Within PET-OMat-S (machine-learned potential), YGe2 in I4_1/amd (ε_biax = +1% in the (001) plane) is found to have an energy relative to the unstrained cell of 1.799 meV/atom and a mean in-plane stress, positive in tension of 1.278 GPa.

CoNiIn12 in I4/mmm (ε_biax = +0.75% in the (110) plane) was studied in r2SCAN meta-GGA (remark: doubtful), where its energy relative to the unstrained cell equals 0.861 meV/atom.

Within r2SCAN meta-GGA, ordered SrTe0.75S0.25 in Pm-3m (uniaxial strain ∥ [001]: +2%) is found to have an energy relative to the unstrained cell of 3.417 meV/atom and a uniaxial stress, positive in tension of 1.504 GPa.

Within PBEsol+U, delafossite ScCuO2 in R-3m (+4.5% biaxial strain in the (0001) plane, other dimensions held) is found to have an energy relative to the unstrained cell of 40.74 meV/atom and a mean in-plane stress, positive in tension of 10.85 GPa.

Within r2SCAN meta-GGA, La5AgS8 in I-4 (ε_biax = +1.6% in the (100) plane) is found to have an energy relative to the unstrained cell of 3.918 meV/atom and a mean in-plane stress, positive in tension of 1.671 GPa.

Within MACE-MPA-0 (machine-learned potential), AlNi in C2/m (ε_biax = -1.5% in the (001) plane) is found to have an energy relative to the unstrained cell of 5.067 meV/atom and a mean in-plane stress, positive in tension of -4.181 GPa.

BaCu2InSe3S in Cm (uniaxial strain ∥ [010]: -4.5%) was studied in PET-MAD-S 1.6 (machine-learned potential), where its energy relative to the unstrained cell equals 8.851 meV/atom and its uniaxial stress, positive in tension equals -2.404 GPa.

MgLaPtIn3 in Pmma (-4.5% biaxial strain in the (001) plane) was studied in MACE-MPA-0 (machine-learned potential), where its energy relative to the unstrained cell equals 36.65 meV/atom and its mean in-plane stress, positive in tension equals -5.777 GPa.

vysotskite (palladium monosulfide) (+2.4% strain along the [100] axis, no transverse cell relaxation) was studied in DFT (PBEsol), where its energy relative to the unstrained cell equals 5.123 meV/atom and its uniaxial stress, positive in tension equals 4.120 GPa.

Within PET-OMAD-S+D3(BJ) (machine-learned potential), C16H4Cl4N4 in P-1 (ε_biax = +0.5% in the (010) plane) (remark: doubtful: it relaxed to a cell whose proportions differ from the given one's by over 8%) is found to have an energy relative to the unstrained cell of 0.042 meV/atom and a mean in-plane stress, positive in tension of 0.061 GPa.

Within MACE-MPA-0 (machine-learned potential), LaAg5Se4 in C2/m (ε_biax = -0.8% in the (100) plane) is found to have an energy relative to the unstrained cell of 0.529 meV/atom and a mean in-plane stress, positive in tension of -0.420 GPa.

C4H10N2O4 in Pccn (ε_biax = -1% in the (010) plane) was studied in r2SCAN+D3(BJ), where its energy relative to the unstrained cell equals 0.165 meV/atom and its mean in-plane stress, positive in tension equals -0.279 GPa.

Hf4MnRh3 in P4/mmm (+2.4% strain along the [110] axis, no transverse cell relaxation) was studied in HSE06 hybrid DFT (remark: doubtful), where its energy relative to the unstrained cell equals 8.066 meV/atom.

N-diniobium pentoxide (ε_biax = -3.6% in the (001) plane) was studied in r2SCAN+rVV10, where its energy relative to the unstrained cell equals 42.52 meV/atom and its mean in-plane stress, positive in tension equals -13.36 GPa.

W6PtRh in P4/mmm (uniaxial strain ∥ [001]: +1%) was studied in PET-OMat-S (machine-learned potential), where its energy relative to the unstrained cell equals 0.499 meV/atom and its uniaxial stress, positive in tension equals 1.076 GPa.

Within PET-OMat-S (machine-learned potential), anti-CdCl2-type dicesium oxide in R-3m (ε_biax = -1.5% in the (0001) plane) is found to have an energy relative to the unstrained cell of 1.260 meV/atom and a mean in-plane stress, positive in tension of -0.386 GPa.

CrV3P4 in Pm (biaxially strained by +2% in the (001) plane, cell otherwise fixed) was studied in PET-MAD-S 1.6 (machine-learned potential), where its energy relative to the unstrained cell equals 10.37 meV/atom and its mean in-plane stress, positive in tension equals 6.132 GPa.

Within DFT (PBEsol), MnNi6Zn in P-6m2 (uniaxial strain ∥ [1-100]: -2.4%) (remark: doubtful) is found to have an energy relative to the unstrained cell of 4.873 meV/atom.

Within PET-MAD-S 1.6 (machine-learned potential), HfZr5C3N3 in Cm (biaxially strained by -3.6% in the (001) plane, cell otherwise fixed) is found to have an energy relative to the unstrained cell of 60.10 meV/atom and a mean in-plane stress, positive in tension of -23.44 GPa.

Fe7InN2 in Fm-3m (ε_biax = -0.75% in the (001) plane) was studied in PET-OMat-S (machine-learned potential), where its energy relative to the unstrained cell equals 1.145 meV/atom and its mean in-plane stress, positive in tension equals -2.226 GPa.

Within HSE06 hybrid DFT, GaAl2As3 in P3m1 (ε_biax = +3.6% in the (0001) plane) (remark: doubtful: two programs disagree under PBEsol) is found to have an energy relative to the unstrained cell of 28.79 meV/atom.

Within DFT (PBEsol), Li2MgSiS4 in I-4 (ε_biax = +1% in the (001) plane) is found to have an energy relative to the unstrained cell of 0.381 meV/atom and a mean in-plane stress, positive in tension of 0.339 GPa.

monoclinic barium bismuth oxide in C2/m (ε_biax = +3% in the (001) plane) was studied in r2SCAN meta-GGA, where its energy relative to the unstrained cell equals 15.75 meV/atom and its mean in-plane stress, positive in tension equals 5.163 GPa.

La2NiAl4Ge2 in I4/mmm (ε_biax = +1.2% in the (100) plane) was studied in PET-OMat-S (machine-learned potential), where its energy relative to the unstrained cell equals 2.692 meV/atom and its mean in-plane stress, positive in tension equals 1.804 GPa.